Simulation summary

When RuO4 adsorbed on a full inhibitor layer of butylamine (bound by BuNH2 → C4H10N* + ½ H2; 2.5 per nm²), less one molecule per cell, on bare Ru(0001) (1.57 nm² cell) is calculated with r2SCAN+rVV10 (remark: not checked against measurements; a better pose may have been missed; the adsorbed precursor has a lower state, perhaps behind a barrier), the adsorption energy of the intact molecule, negative when bound is -5.04 eV.
We ran a collision-limit estimate on ωB97M(2)//PBE0-D3(BJ) on the gas-phase reaction LaF → La + F (remark: not checked against measurements; spin-orbit coupling is treated only roughly; a ground state's spin is unsure) and found that its upper-limit estimate of log10(k∞ / s⁻¹) at T = 200 °C is -56.6, its upper-limit estimate of log10(k∞ / s⁻¹) at T = 300 °C is -44.0 and its upper-limit estimate of log10(k∞ / s⁻¹) at T = 400 °C is -35.2.
We ran PBE0-D3(BJ)/SMD//B3LYP-D4 on HF-assisted hydrolysis of the Si–N bond in the silicon nitride cluster model Si(NH2)2F-NHSiH3 in aqueous solution (associative attack at 1 molar etchant, with 3 more water molecules included explicitly) (remark: this method missed its lab check; ωB97M-V's Si-N barriers are far below those from measured etch rates) and found that its effective activation Gibbs energy at 25 °C (maximum rise above the lowest preceding minimum, reactants included) is 32.4 kJ mol⁻¹ and its common logarithm of the transition-state theory (TST) rate per bond per second in 1 molar etchant at 25 °C is 7.1.
When gas-phase negative ion formation via e⁻ + ZrOI → ZrO + I⁻ is calculated with r2SCAN-D4//ωB97X-D3(BJ) (remark: not checked against measurements; a ground state's spin is unsure), the thermochemical threshold Eth(0 K) is 0.53 eV.
We ran r2SCAN (VASP) on interstitial copper at a coherent (111) twin boundary in cubic elemental silicon (Fd-3m, #227) (net charge +1, measured from its minimum-energy position in the bulk) (remark: not checked against measurements) and found that its segregation energy at a site with 4 silicon neighbours, 3.6 Å from the fault centre is -0.021 eV, its segregation energy at a site with 6 silicon neighbours, 7.9 Å from the fault centre is 0.087 eV and its segregation energy at a site with 6 silicon neighbours, 9.4 Å from the fault centre is 0.074 eV.
When tetragonal (P42/nmc) Hf0.5Zr0.5O2 (clamped to the polar phase's (011) plane at 0% biaxial strain, in its own lowest orientation, one quasi-random Hf16Zr16O64 cell) is calculated with r2SCAN+rVV10, the mass per unit volume is 8.256 g/cm³ and the effective phonon frequency of the polar modes is 165 cm⁻¹.
We ran LAK ΔSCF on r2SCAN geometries on an O atom (of a hydroxyl; neighbours In at 2.18 Å (which has 5 O), In at 2.28 Å (6 O), In at 2.38 Å (5 O); H at 0.977 Å; 0.98 Å from the defect) at interstitial H (charge +1; as a hydroxyl; nearest metals In at 2.6 Å, Ga at 2.6 Å, In at 2.7 Å, Ga at 2.8 Å and In at 2.8 Å) in amorphous In-Ga-Zn-O (In:Ga:Zn = 2:1:1) (remark: a learned potential made the glass; without the cell's charged background, about 0.2 eV higher per unit of positive charge) and found that its core-electron binding energy shift ΔCEBE of O 1s from the O mean in the defect-free film is 1.92 eV.
We ran GGA-PBEsol on the band of the antisymmetric N-H stretch of hydrogen-bonded NH2 bonded to Si (one mode per cell) at the reacting site after the step N-H* + MoF6 → N-MoF5* + HF on (0001) surface of β-Si3N4 bearing 6.0 NH2 and 6.0 NH per square nanometer (simulation cell of 1.5 nm²) (remark: not checked against measurements; the product may have lower forms; rough, from few k-points) and found that its in-plane IR intensity per cell (x + y) is 76 km/mol.